Compound	Space group	Functional	Lowest optical phonon at the zone centre (negative if imaginary) [cm⁻¹]
In$_3$GaP$_3$Sb	Pmm2	PET-OMat-S (machine-learned potential)	42.07